At the r2SCAN level, rhombohedral Fe2 K1 O8 P2 (R-3) shows a net moment of 0.00 μB per atom. At the PBE level, LuMo2Si2 (I4/mmm) shows a net moment of 0.00 μB per atom. At the r2SCAN level, orthorhombic O4 S1 V1 (Cmcm) shows a net moment of 0.00 μB per atom. At the PBE level, orthorhombic Cs2 Se3 Ti1 (Cmcm) shows a net moment of 0.00 μB per atom.